Calculated properties

crystal; system; theory; remark; result
fully dehydroxylated, siloxane-bridged α-quartz SiO2(0001) following uptake of 1.4 HBr/nm² on the clean surface; A = 1.44 nm² per surface cell; rev-vdW-DF2//r²SCAN+rVV10; a rebuilt layer, which a real surface needn't reach; change in the vacuum level from the unmodified surface, with potentials aligned deep in the slab -0.30 eV
amorphous 5:1:6 indium-gallium-zinc oxide; "Zn atom (bonded to 3 O; to 4 O without the defect; 3.22 Å from the defect) at an O vacancy (charge 0; the missing O was bonded to 1 In, 1 Ga and 1 Zn; nearest metals Zn at 1.5 Å, Ga at 1.7 Å, In at 2.7 Å, Zn at 3.2 Å and Zn at 3.4 Å)"; HSE06 on r²SCAN geometries; "such values missed their lab check; a learned potential made the glass; it may ionize in a larger cell"; ⁶⁷Zn quadrupolar coupling constant C_Q 50.5 MHz
Si–N bond cleavage by F⁻ in the silicon nitride cluster model Si(NH2)3-NHSi(NH2)3 in aqueous solution; 3 added explicit waters, c(etchant) = 1 mol/L, along the associative path; r²SCAN-D4/SMD//B3LYP-D4; "this method missed its lab check; the change with temperature is unreliable; ωB97M-V's Si-N barriers are far below those from measured etch rates"; lg(k/s⁻¹) per bond from Eyring theory at 80 °C and c(etchant) = 1 mol/L 1.7
gas-phase dissociation GaMe(nPr)⁻ → Ga(nPr) + CH3⁻; -; ωB97M-V//ωB97X-D3(BJ); not checked against measurements; energy change on dissociation at 0 K 2.41 eV
H atom transfer from adsorbed AlHCl2 to the Al-terminated Al3Ta(110) surface, leaving AlCl2*; -; optB88-vdW//rev-vdW-DF2; "the same calculation in rev-vdW-DF2 missed its lab check; the top lies below the separated reactants or products"; "activation energy from the adsorbed reactant 0.55 eV; apparent activation energy relative to the gas-phase reactant -1.59 eV"
CH2CHCCH* on Mo(111); -; rev-vdW-DF2; this method missed its lab check; "chemisorption or physisorption energy (negative if bound) -4.09 eV; formation energy (reference species: CH4(g), H2(g)) 2.81 eV"
fluorite ceria; tungsten interstitial; DD-RSH-CAM; "a lower state may be missing; spin-orbit coupling matters here, and is left out; less sure for a partly filled d or f shell; r2SCAN misplaces the host's 4f levels; a charge may not be stable; this method missed its lab check"; "(5+/4+) CTL above the VBM 2.15 eV; (5+/4+) CTL below the CBM 2.98 eV; (4+/3+) CTL above the VBM 2.64 eV; (4+/3+) CTL below the CBM 2.49 eV; (3+/2+) CTL above the VBM 2.67 eV; (3+/2+) CTL below the CBM 2.47 eV"
vacuum-separated HfO2 (100) slab containing 8 cation layers and constructed from the monoclinic structure (space group P21/c); adsorbate-free; r²SCAN+rVV10; "the same calculation in HSE06 missed its lab check; the k-mesh can miss a band edge"; ionisation potential from the bulk valence band maximum averaged over the two faces 7.93 eV
AlEt3 adsorbed on a free monolayer of WSe2; coverage 0.66 per nm², intact; r²SCAN+rVV10; -; "sum of the net atomic Bader charges over the adsorbate -0.03 e; adsorption-induced change in vacuum level, ΔE_vac 0.12 eV"
low-density amorphous structure of InGaZnO4 at 4.75 grams per cubic centimetre; "O atom (bonded to 1 In, 1 Ga and 1 Zn; 2.81 Å from the defect) at interstitial H (charge -1; as H on metal; nearest metals Zn at 1.6 Å, Zn at 1.7 Å, Ga at 3.7 Å, In at 3.8 Å and Zn at 3.9 Å)"; r2SCAN meta-GGA; "not checked against measurements; a learned potential made the glass; usually not the lowest form at this charge; includes a lasting rearrangement of the glass; without the cell's charged background, about 0.2 eV higher per unit of positive charge; with the core hole its sign may differ"; "initial-state O 1s core-level shift (CLS) from the mean O binding energy in the defect-free film -0.19 eV; O 1s BE shift (initial state only, same atom, defective minus pristine) -0.27 eV"
gaseous GeCl2(OH2)⁺; doublet, cation of: aquadichlorogermanium; ωB97X-D3(BJ); -; "center-to-ligand Ge-Cl separation 2.094 Å; distance between Ge and O 2.012 Å; Cl–Ge–Cl angle 118 °; Cl–Ge–O interatomic angle 98 °"
otherwise H-covered (0001) surface of 4H-SiC; reaction SiCl2(g) + CH3* → CH2(SiHCl2)* (insertion in a surface bond) at a surface Si atom, H bonded to a neighbouring Si, A = 0.98 nm² per cell; transition-state theory on ωB97M-V//r²SCAN+rVV10 with a CCSD(T) cluster correction; not checked against measurements; "log10(rate/s⁻¹) per free site from the gas at 1 Torr, 1100 °C -4.8; log10(rate/s⁻¹) per free site from the gas at 1 Torr, 1350 °C -3.7; log10(rate/s⁻¹) per free site from the gas at 1 Torr, 1600 °C -2.8"